{"compound": "YTaIr2Sb2", "space_group": "Pmn21", "method": "r2SCAN", "elastic constant C11 [GPa]": 249, "elastic constant C12 [GPa]": 95.8, "elastic constant C13 [GPa]": 104, "elastic constant C22 [GPa]": 220, "elastic constant C23 [GPa]": 94.0, "elastic constant C33 [GPa]": 241}
{"compound": "Ca2YZn6", "space_group": "#191", "method": "r2SCAN", "elastic constant C11 [GPa]": 101, "elastic constant C12 [GPa]": 49.4, "elastic constant C13 [GPa]": 44.0, "elastic constant C33 [GPa]": 49.8, "elastic constant C44 [GPa]": 33.3}